| Compound | Space group | Method | Remark | Result |
|---|---|---|---|---|
| SrLaCu<sub>2</sub>Sb<sub>2</sub> | P-3m1, trigonal | r²SCAN+rVV10 | metallic, and in good metals electrons carry most of the heat | charge-carrier thermal conductivity LσT at room temperature calculated with r²SCAN 8.2 W/mK; bulk modulus divided by modulus of rigidity 1.60; speed of longitudinal sound waves 4.30 km/s; transverse elastic wave velocity v<sub>t</sub> 2.51 km/s; average speed of sound 2.78 km/s; Debye temperature T<sub>D</sub> 283 K; κ<sub>L</sub>,min 0.60 W/mK |
| SrCd2F6 | P-31m | r2SCAN meta-GGA | - | effective mass of electrons in the (001) plane 0.54 m_e; electron m* (∥ c) 0.62 m_e |